DFT results

compound & space group & theory & remark & energy of formation [eV per atom] \\
\hline
NiYC$_{2}$ & Amm2 & PBEsol & - & -0.41 \\
Zn$_{2}$Ru & P4/mmm & HSE06 & - & -0.01 \\
TiHf$_{2}$Te$_{6}$ & P-3m1 & r2SCAN+D3(BJ) & - & -0.92 \\
SrLi$_{2}$I$_{4}$ & C2/m & MS2 & doubtful: it includes the strain energy of another functional's geometry & -1.62 \\
Cs3SO4H & P-43m & MS2 & - & -1.57 \\
Co$_{2}$CaAs$_{2}$ & P-3m1 & LDA & - & -0.55 \\
Ba2Mg3Al & R-3m & LDA & - & -0.13 \\
Pt$_{2}$NbCd & P4/mmm & r2SCAN-L & - & -0.55 \\
VTaSi$_{4}$ & Cm & PET-MAD-S 1.6 (machine-learned potential) & - & -0.07 \\
Al$_{2}$Ga$_{2}$PAs$_{3}$ & Fmm2 & PBEsol & - & -0.40 \\
Mg3HgS2Se2 & R3m & optB86b-vdW & doubtful: it includes the strain energy of another functional's geometry & -1.07 \\
AuSr$_{2}$Sb & P4/mmm & AM05 & - & -0.88 \\
KRhS2 & R-3m & LDA & doubtful: it includes the strain energy of another functional's geometry & -0.62 \\
In$_{2}$CO & I-42d & PBEsol & - & -0.16 \\
AgIrCu & P4/nmm & rSCAN & doubtful: it includes the strain energy of another functional's geometry & 0.26 \\
TiAu5 & P-62m & OFR2 & - & -0.22 \\
CsAu3Se2 & P-3m1 & MS2 & doubtful: it includes the strain energy of another functional's geometry & -0.38 \\
Ni2GeSb & P-6m2 & HSE06 & - & -0.30 \\
Mg3Zn3S2Te3Se & Cm & PET-MAD-S 1.6 (machine-learned potential) & - & -1.00 \\
La5YIn2N2 & I4/mmm & r2SCAN & - & -1.06 \\
Pb$_{2}$SrBaSb$_{2}$O & Imm2 & SevenNet-0 (machine-learned potential) & - & -0.99 \\
AlZnTi & P-6m2 & MS2 & - & -0.33 \\
SnMnTl$_{2}$Se$_{4}$ & I-42m & PBEsol & - & -0.35 \\
MoSi2-type PdTi$_{2}$ & I4/mmm & r2SCAN & - & -0.47 \\
Hf$_{2}$BiKO$_{6}$ & P4mm & SOGGA11 & - & -2.30 \\
Ga$_{3}$Co$_{4}$Fe & P4/mmm & rev-vdW-DF2 & doubtful: it includes the strain energy of another functional's geometry & -0.23 \\
Al$_{5}$PtRu$_{4}$ & P4/mmm & r2SCAN-L & - & -0.77 \\
Ni$_{2}$RuMgC & P4/mmm & r2SCAN & - & -0.13 \\
TiRhCuGa & F-43m & MACE-MPA-0 (machine-learned potential) & - & -0.53 \\
CaPd7 & Fm-3m & r2SCAN & - & -0.29 \\
ScBaSb & P4/nmm & PET-OMat-S (machine-learned potential) & - & -0.76 \\
PtCa$_{2}$P & Amm2 & LDA & - & -1.05 \\